The reaction Si2H6(g) → SiH3* + SiH3* (dissociative adsorption) at the two atoms of one dimer (bare As and bare As) on clean c(4×4)β-reconstructed AlAs(001) surface (middle dimer of its block, 1.28 nm² cell) was studied in transition-state theory on RPBE//r²SCAN+rVV10 (remark: r2SCAN+rVV10 missed its lab check on barriers), where its log10 of the reaction rate per free site (s⁻¹) from the gas phase at 1 Torr and 400 °C equals -13.3, its log10 of the reaction rate per free site (s⁻¹) from the gas phase at 1 Torr and 550 °C equals -10.4 and its log10 of the reaction rate per free site (s⁻¹) from the gas phase at 1 Torr and 700 °C equals -8.3.

Within transition-state theory on rev-vdW-DF2//r²SCAN+rVV10, the etch step NF3(g) → F (on 1 C) + NF2 (near the surface, with no covalent bond to it) (NF3 breaking its N-F bond) on clean, unpassivated diamond(100) (2 × 1) with non-buckled dimers (1.01 nm² slab model) (remark: not checked against measurements; its electronic state is in doubt; r2SCAN+rVV10's magnetism here may be an artefact) is found to have a log10 of the reaction rate per free site in s⁻¹ from the gas phase at 1 Torr and 25 °C of 0.0, a log10 of the reaction rate per free site in s⁻¹ from the gas phase at 1 Torr and 250 °C of 1.1, a log10 of the reaction rate per free site in s⁻¹ from the gas phase at 1 Torr and 600 °C of 1.9, a log10 of the rate constant in s⁻¹ for reaction from the adsorbed state at 25 °C of 8.1 and a log10 of the rate constant in s⁻¹ for reaction from the adsorbed state at 250 °C of 9.8.

Within transition-state theory on RPBE//r²SCAN+rVV10, the reaction O-WF5* + H2O → O-WF4(OH)* + HF (co-reactant's ligand exchange; following O-H* + WF6 → O-WF5* + HF; the grafted W is bonded to one O of the surface) on α-Al2O3(0001) hydroxylated to 15.3 bridging OH/nm² (lateral cell size 1.37 nm²) (remark: r2SCAN+rVV10 missed its lab check on barriers) is found to have a log10 of the reaction rate per free site (s⁻¹) from the gas phase at 1 Torr and 100 °C of -10.6, a log10 of the reaction rate per free site (s⁻¹) from the gas phase at 1 Torr and 200 °C of -8.2, a log10 of the reaction rate per free site (s⁻¹) from the gas phase at 1 Torr and 300 °C of -6.6, a log10 of the reaction rate per free site (s⁻¹) from the gas phase at 1 Torr and 400 °C of -5.5, a log10 of the rate constant (s⁻¹) for reaction from the adsorbed state at 100 °C of -3.3 and a log10 of the rate constant (s⁻¹) for reaction from the adsorbed state at 200 °C of -0.3.

Within transition-state theory on HSE06-D3(BJ)//r²SCAN+rVV10, the etch step NF3(g) → 2 F (each on 1 Zr) + F (on 2 Zr) + N (on 1 O), which forms NO, with the surface's Zr-O and Zr-O parted, where the NO is held as a cation (NF3 breaking its N-F bond) on bare monoclinic ZrO2(-111) (1.33 nm² cell) (remark: not checked against measurements) is found to have a log10 of the reaction rate per free site (s⁻¹) from the gas at 1 Torr and 25 °C of -3.4, a log10 of the reaction rate per free site (s⁻¹) from the gas at 1 Torr and 250 °C of -1.3, a log10 of the reaction rate per free site (s⁻¹) from the gas at 1 Torr and 600 °C of 0.1, a log10 of the rate constant (s⁻¹) from the adsorbed state at 25 °C of 2.1, a log10 of the rate constant (s⁻¹) from the adsorbed state at 250 °C of 6.4 and a log10 of the rate constant (s⁻¹) from the adsorbed state at 600 °C of 8.8.

Within transition-state theory on HSE06-D3(BJ)//r²SCAN+rVV10 with a ωB97M-V cluster correction, the reaction O-SiHCl2* + N2O → O-SiCl2(OH)* + N2 (oxidant's insertion; following O-H* + SiHCl3 → O-SiHCl2* + HCl; the grafted Si is bonded to one O of the surface) on (101) face of α-cristobalite (SiO2) bearing 4.9 single silanols (≡Si–OH) per square nanometre (lateral cell size 1.63 nm²) (remark: not checked against measurements) is found to have a log10 of the reaction rate per free site (s⁻¹) from the gas phase at 1 Torr and 100 °C of -20.8, a log10 of the reaction rate per free site (s⁻¹) from the gas phase at 1 Torr and 200 °C of -15.7, a log10 of the reaction rate per free site (s⁻¹) from the gas phase at 1 Torr and 300 °C of -12.3, a log10 of the reaction rate per free site (s⁻¹) from the gas phase at 1 Torr and 400 °C of -10.0, a log10 of the rate constant (s⁻¹) for reaction from the adsorbed state at 100 °C of -14.3 and a log10 of the rate constant (s⁻¹) for reaction from the adsorbed state at 200 °C of -8.7.

Within transition-state theory on rev-vdW-DF2//r²SCAN+rVV10, the reaction AsH3(g) + Cl* → AsH2* + HCl(g) (exchange with a surface group; the molecule's H atom bonds to the surface group's Cl atom, and the rest of the molecule stays on the surface) at a surface Ga atom on mixed-dimer GaP(001)-(2×4) surface, otherwise clean (H adsorbed on a neighboring P atom, simulation cell of 2.36 nm²) (remark: not checked against measurements; the barrier may be largely the molecule's release from another site; the products lie above the transition state) is found to have a log10 of the reaction rate per free site (s⁻¹) from the gas phase at 1 Torr and 400 °C of -1.3, a log10 of the reaction rate per free site (s⁻¹) from the gas phase at 1 Torr and 550 °C of -0.6, a log10 of the reaction rate per free site (s⁻¹) from the gas phase at 1 Torr and 700 °C of -0.1, a log10 of the rate constant (s⁻¹) for reaction from the adsorbed state at 400 °C of 4.5, a log10 of the rate constant (s⁻¹) for reaction from the adsorbed state at 550 °C of 5.9 and a log10 of the rate constant (s⁻¹) for reaction from the adsorbed state at 700 °C of 6.8.

The reaction SiH3CH3(g) → SiH3* + CH3* (dissociative adsorption) at the two atoms of the upper terrace's last dimer (bare Si and bare Si) on stepped Si(001)-(2×1) with rebonded SB steps, H-terminated except at the reaction site (lateral cell area of 4.73 nm²) was studied in transition-state theory on HSE06-D3(BJ)//r²SCAN+rVV10 with a ωB97M-V cluster correction (remark: r2SCAN+rVV10 missed its lab check on barriers; a bare dimer is flat rather than buckled in some state), where its log10 of the reaction rate per free site in s⁻¹ from the gas at 1 Torr and 400 °C equals -5.5, its log10 of the reaction rate per free site in s⁻¹ from the gas at 1 Torr and 600 °C equals -3.8, its log10 of the reaction rate per free site in s⁻¹ from the gas at 1 Torr and 800 °C equals -2.7, its log10 of the reaction rate per free site in s⁻¹ from the gas at 1 Torr and 1000 °C equals -1.9, its log10 of the rate constant in s⁻¹ from the adsorbed state at 400 °C equals 2.5 and its log10 of the rate constant in s⁻¹ from the adsorbed state at 600 °C equals 4.7.

Within transition-state theory on r²SCAN+rVV10, the reaction CH3(g) + H* → CH4(g) (abstraction by a radical) at a surface Ge atom next to Si on hydrogen-covered Si(001) with a (2×1) reconstruction (lateral cell size 2.36 nm²) (remark: this method missed its lab check on barriers) is found to have a log10 of the reaction rate per free site (s⁻¹) from the gas phase at 1 Torr and 400 °C of 4.5, a log10 of the reaction rate per free site (s⁻¹) from the gas phase at 1 Torr and 600 °C of 4.5, a log10 of the reaction rate per free site (s⁻¹) from the gas phase at 1 Torr and 800 °C of 4.6 and a log10 of the reaction rate per free site (s⁻¹) from the gas phase at 1 Torr and 1000 °C of 4.7.